Simulation summary

formula & case & theory & largest Be–ligand distance in the first coordination shell [Å] & ΔV/V [%] \\
\hline
wurtzite-derived BeSiN$_{2}$ & at 5 GPa & DFT (r2SCAN) & 1.765 & -2.019 \\